Computed values

Task: estimate the PBEsol at r2SCAN's lattice result for a Si interstitial in zinc-blende SiGe (chemically ordered alloy, defect charge +2, point group Td) (remark: further local modes may be missing).
Answer: mean distance from Si to 4 Si neighbours (for the defect's Si, 64-site cell, one k-point) 2.487 Å

Q: What does PBEsol at r2SCAN's lattice give for Ge on Si's site next to interstitial Si in diamond cubic Si (Fd-3m) (charge +2, C2v symmetry)?
A: The mean distance from Si to 4 Si neighbours (for the defect's Si, 64-site cell, one k-point) is 2.469 Å.